Simulation summary

* WNb [Cmmm]: TPSS (remark: doubtful: it includes the strain energy of another functional's geometry) E − E(P21/m) 2.30 meV/atom
* WMoO6 [P4cc]: DFT (LDA) (remark: without LO-TO splitting) maximum zone-center phonon frequency (no LO-TO splitting) 1058 cm-1
* ordered Cs$_{0.5}$Li$_{0.5}$TaO$_{3}$ [R3m]: DFT-PBE m$_{h}$* (harmonic average over directions) 1.682 m_0
* Ga3AlP3As [Cm], +3% biaxial strain in the (001) plane: DFT (LDA) calculated lowest direct band-gap energy E$_{dir}$ 1.046 eV
* ordered Mg$_{0.5}$Zn$_{0.5}$O [R-3m]: DFT-PBEsol CBM effective mass 0.26 m_0
* AuIrLi [Imma], -1.2% [100] uniaxial strain: PET-OMat-S (machine-learned potential) ΔE vs. the undeformed cell 2.293 meV/atom, axial stress under uniaxial loading (tensile positive) -3.525 GPa
* Al$_{2}$Ga$_{5}$N$_{7}$ [R-3m]: RPBE CBM effective mass 0.30 m_0
* ZnCaSeTe [R3m], under 6 GPa pressure: DFT-PBEsol relative volume change -8.789 %
* GaY2BSb4 [Pm]: optB88-vdW electronic DOS in a window of about ±0.2 eV centered on the Fermi energy 0.293 states/eV per atom
* TiSiC2 [P63mc]: DFT-PBE softest optical mode frequency at q = 0 (negative if unstable) 81.90 cm-1
* VAsCl [Amm2], -1.5% isotropic strain within the (100) plane: PBE+D3(BJ) (remark: doubtful) largest local magnetic moment (spin contribution) 0.852 Bohr magnetons
* LiSr2ReO6 [P4/mmm], P4/mmm order with 67% unlike pairs: PET-OMAD-S (machine-learned potential) cell volume per atom 12.0 Å3/atom